First-principles data

NH2/NH-terminated amorphous Si3N4 (4.3 NH2/nm², 4.3 NH/nm²), reaction [CH2O3S]H* + RuO4 → [CH2O3S]ORuO2(OH)* at a full inhibitor layer of methanesulfonic acid (bound by MeSO3H + NH2* → CH3SO3* + NH3; 3.4 per nm²), 1.16 nm² supercell by rev-vdW-DF2//r2SCAN+rVV10 (remark: not checked against measurements; an unconfirmed saddle; its edge-sharing tetrahedra may be unusually reactive; one patch of a glass that a learned potential made; the slab has a lower form) => transition-state energy (relative to the separated reactants) 1.16 eV, activation barrier (from the adsorbed state) 1.59 eV
amorphous SiO2 with 4.1 OH per nm², reaction O-[C4H12NSi]* + MoOF4 → O-MoOF3* + [C4H12NSi]F at a full inhibitor layer of bis(dimethylamino)dimethylsilane (bound by SiMe2(NMe2)2 + H* → SiC4H12N* + C2H7N; 2.1 per nm²), less one molecule per cell,, 1.45 nm² cell by rev-vdW-DF2//r2SCAN+rVV10 (remark: not checked against measurements; an unconfirmed saddle; one patch of a glass that a learned potential made; the reference layer relaxed to a lower form; the slab has a lower form) => transition-state energy (relative to the separated reactants) 0.62 eV
W(110) (clean surface), reaction Ru(tmm)(CO)3 → C7H5O3Ru* + H* (by C-H scission; Ru(tmm)(CO)3 = tricarbonyl(trimethylenemethane)ruthenium) at a full inhibitor layer of 3-hexyne (bound by hexyne → C6H9* + ½ H2; 3.4 per nm²), 1.48 nm² supercell by r2SCAN+rVV10 (remark: not checked against measurements; the top may be a constrained point on the way into the layer) => transition-state energy (relative to the separated reactants) 2.75 eV, activation barrier (from the adsorbed state) 3.25 eV, shift of the transition-state energy by the inhibitor (inhibited less uninhibited surface, each at its best site) 8.53 eV
OH-terminated amorphous Al2O3 (7.2 OH nm⁻²), reaction MoCl5 → MoCl4* + Cl* at a full inhibitor layer of aniline (bound by aniline + OH* → C6H6N* + H2O; 4.5 per nm²), 1.11 nm² supercell by optB88-vdW//r2SCAN+rVV10 (remark: not checked against measurements; a structure isn't fully relaxed; from a constrained structure, not a true saddle; one patch of a glass that a learned potential made; the slab has a lower form) => transition-state energy (relative to the separated reactants) 3.19 eV, activation barrier (from the adsorbed state) 3.95 eV, shift of the transition-state energy by the inhibitor (inhibited less uninhibited surface, each at its best site) 4.78 eV
Ru(0001) (clean surface), reaction RuCp2 → C10H9Ru* + H* (by C-H scission; RuCp2 = bis(cyclopentadienyl)ruthenium) at a full inhibitor layer of pyridine (bound by pyridine → pyridine*; 2.5 per nm²), less one molecule per cell,, 1.57 nm² supercell by optB88-vdW//r2SCAN+rVV10 (remark: not checked against measurements; from a constrained structure, not a true saddle) => transition-state energy (relative to the separated reactants) -0.48 eV, activation barrier (from the adsorbed state) 0.15 eV, shift of the transition-state energy by the inhibitor (inhibited less uninhibited surface, each at its best site) 1.08 eV